Computed values

orthorhombic Fr2LiInAs2 (space group Ibam, orthorhombic) by r²SCAN+rVV10 → occupation n_5s per In atom 1.1, normalized first moment of the occupied In 5s projected density of states about the VBM -5.54 eV, occupation n_5p per In atom 1.8, occupation n_4s per As atom 1.7, normalized first moment of the occupied As 4s projected density of states about the VBM -9.65 eV, occupation n_4p per As atom 4.3
monoclinic La8Ag2Al (space group C2/m, monoclinic) by r2SCAN meta-GGA → occupation n_3p per Al atom 2.0, barycentre of the filled part of the Al 3p band referenced to the Fermi energy -1.41 eV
monoclinic Nb2NiSe4S2 (space group C2/m, monoclinic) by r²SCAN+rVV10 → occupation n_3d per Ni atom 8.7, barycentre of the filled part of the Ni 3d band referenced to the Fermi energy -2.07 eV, occupation n_4d per Nb atom 4.0, occupation n_4p per Se atom 4.3, barycentre of the filled part of the Se 4p band referenced to the Fermi energy -3.12 eV, occupation n_3p per S atom 4.4
V2FeSi (space group Ama2) by r2SCAN meta-GGA → occupation n_3d per V atom 4.1, barycentre of the filled part of the V 3d band referenced to the Fermi energy -2.10 eV, occupation n_3d per Fe atom 6.9, barycentre of the filled part of the Fe 3d band referenced to the Fermi energy -2.60 eV, occupation n_3p per Si atom 3.2, barycentre of the filled part of the Si 3p band referenced to the Fermi energy -4.17 eV
monoclinic C8H8CoN4O2S2 (space group P21/c, monoclinic) by r²SCAN+rVV10 → occupation n_3d per Co atom 7.3, normalized first moment of the occupied Co 3d projected density of states about the VBM -2.13 eV, occupation n_2p per C atom 2.6, normalized first moment of the occupied C 2p projected density of states about the VBM -5.85 eV, occupation n_2p per O atom 4.6, normalized first moment of the occupied O 2p projected density of states about the VBM -4.22 eV
tetragonal YPt6Sn (space group P4/mmm, tetragonal) by r2SCAN meta-GGA → occupation n_4d per Y atom 2.2, barycentre of the filled part of the Y 4d band referenced to the Fermi energy -3.44 eV, occupation n_5d per Pt atom 9.0, barycentre of the filled part of the Pt 5d band referenced to the Fermi energy -3.21 eV, occupation n_5s per Sn atom 1.4, barycentre of the filled part of the Sn 5s band referenced to the Fermi energy -8.09 eV
Sc2Rh5GaB2 (space group P4/mbm) by r2SCAN meta-GGA → occupation n_4p per Ga atom 2.3, barycentre of the filled part of the Ga 4p band referenced to the Fermi energy -3.55 eV, occupation n_2p per B atom 2.5, barycentre of the filled part of the B 2p band referenced to the Fermi energy -4.47 eV
orthorhombic Nb12WSn3 (space group Pmmm, orthorhombic) by r2SCAN meta-GGA → occupation n_5p per Sn atom 2.8, barycentre of the filled part of the Sn 5p band referenced to the Fermi energy -3.24 eV
hexagonal Y6AlBi2 (space group P-62m, hexagonal) by r²SCAN+rVV10 → occupation n_6p per Bi atom 3.8, barycentre of the filled part of the Bi 6p band referenced to the Fermi energy -3.24 eV
monoclinic FeVSe4 (space group Cm, monoclinic) by r²SCAN+rVV10 → occupation n_3d per Fe atom 6.6, barycentre of the filled part of the Fe 3d band referenced to the Fermi energy -2.83 eV, occupation n_3d per V atom 3.9, barycentre of the filled part of the V 3d band referenced to the Fermi energy -2.46 eV, occupation n_4p per Se atom 4.3, barycentre of the filled part of the Se 4p band referenced to the Fermi energy -3.48 eV
V4CuAuC2 (space group P-6m2) by r2SCAN meta-GGA → occupation n_3d per V atom 3.9, barycentre of the filled part of the V 3d band referenced to the Fermi energy -2.52 eV, occupation n_3d per Cu atom 9.7, barycentre of the filled part of the Cu 3d band referenced to the Fermi energy -3.03 eV, occupation n_5d per Au atom 9.6, barycentre of the filled part of the Au 5d band referenced to the Fermi energy -5.04 eV
monoclinic Ba6SbP3 (space group P21/m, monoclinic) by r²SCAN+rVV10 → occupation n_5p per Ba atom 6.0, normalized first moment of the occupied Ba 5p projected density of states about the VBM -13.44 eV, occupation n_5s per Sb atom 1.8, normalized first moment of the occupied Sb 5s projected density of states about the VBM -7.79 eV, occupation n_5p per Sb atom 5.0, normalized first moment of the occupied Sb 5p projected density of states about the VBM -0.98 eV
hexagonal Y3IrAu2In3 (space group P-62m, hexagonal) by r2SCAN meta-GGA → occupation n_4d per Y atom 2.1, barycentre of the filled part of the Y 4d band referenced to the Fermi energy -2.40 eV, occupation n_5d per Ir atom 8.1, barycentre of the filled part of the Ir 5d band referenced to the Fermi energy -2.30 eV, occupation n_5d per Au atom 9.5, barycentre of the filled part of the Au 5d band referenced to the Fermi energy -5.12 eV
monoclinic C18H15IO2S (space group P21, monoclinic) by r²SCAN+rVV10 → occupation n_3p per S atom 3.8, normalized first moment of the occupied S 3p projected density of states about the VBM -3.39 eV, occupation n_5p per I atom 4.9, normalized first moment of the occupied I 5p projected density of states about the VBM -2.03 eV
monoclinic Cs3Pu2HfTe6 (space group C2/m, monoclinic) by r²SCAN+rVV10 → occupation n_5s per Te atom 1.7, barycentre of the filled part of the Te 5s band referenced to the Fermi energy -11.64 eV, occupation n_5p per Te atom 4.7, barycentre of the filled part of the Te 5p band referenced to the Fermi energy -3.11 eV
triclinic C17H16N2S3 (space group P-1, triclinic) by r²SCAN+rVV10 → occupation n_3p per S atom 4.1, normalized first moment of the occupied S 3p projected density of states about the VBM -2.86 eV
BiInSn2Te5 (space group Cmc21) by r²SCAN+rVV10 → occupation n_5s per Sn atom 1.9, normalized first moment of the occupied Sn 5s projected density of states about the VBM -5.88 eV, occupation n_5p per Sn atom 1.9, occupation n_5s per Te atom 1.8, normalized first moment of the occupied Te 5s projected density of states about the VBM -10.68 eV, occupation n_5p per Te atom 4.3
LiSrNpO5 (space group C2/c) by r2SCAN meta-GGA → occupation n_6d per Np atom 1.7, normalized first moment of the occupied Np 6d projected density of states about the VBM -3.42 eV, occupation n_5f per Np atom 3.5, normalized first moment of the occupied Np 5f projected density of states about the VBM -2.14 eV, occupation n_2p per O atom 4.7, normalized first moment of the occupied O 2p projected density of states about the VBM -2.19 eV
monoclinic AgAu3Ga2 (space group C2/c, monoclinic) by r2SCAN meta-GGA → occupation n_4p per Ga atom 2.4, barycentre of the filled part of the Ga 4p band referenced to the Fermi energy -4.09 eV
orthorhombic TiRuP (space group Pnma, orthorhombic) by r2SCAN meta-GGA → occupation n_3d per Ti atom 2.9, barycentre of the filled part of the Ti 3d band referenced to the Fermi energy -2.27 eV, occupation n_4d per Ru atom 7.3, barycentre of the filled part of the Ru 4d band referenced to the Fermi energy -3.12 eV, occupation n_3p per P atom 3.6, barycentre of the filled part of the P 3p band referenced to the Fermi energy -5.24 eV
orthorhombic LaYTe3 (space group Pnma, orthorhombic) by r²SCAN+rVV10 → occupation n_5p per Te atom 4.5, normalized first moment of the occupied Te 5p projected density of states about the VBM -2.32 eV
trigonal La2Ag2SnSi (space group P3m1, trigonal) by r2SCAN meta-GGA → occupation n_5d per La atom 2.1, barycentre of the filled part of the La 5d band referenced to the Fermi energy -2.53 eV, occupation n_4f per La atom 0.2, barycentre of the filled part of the La 4f band referenced to the Fermi energy -1.82 eV, occupation n_4d per Ag atom 9.7, barycentre of the filled part of the Ag 4d band referenced to the Fermi energy -5.43 eV
monoclinic Na2ThPa2Te6 (space group C2/m, monoclinic) by r²SCAN+rVV10 → occupation n_5s per Te atom 1.7, barycentre of the filled part of the Te 5s band referenced to the Fermi energy -11.55 eV, occupation n_5p per Te atom 4.5, barycentre of the filled part of the Te 5p band referenced to the Fermi energy -3.18 eV
orthorhombic La4RuIr (space group Cmmm, orthorhombic) by r2SCAN meta-GGA → occupation n_5d per La atom 2.0, barycentre of the filled part of the La 5d band referenced to the Fermi energy -1.98 eV, occupation n_4f per La atom 0.2, barycentre of the filled part of the La 4f band referenced to the Fermi energy -2.04 eV, occupation n_4d per Ru atom 7.5, barycentre of the filled part of the Ru 4d band referenced to the Fermi energy -2.02 eV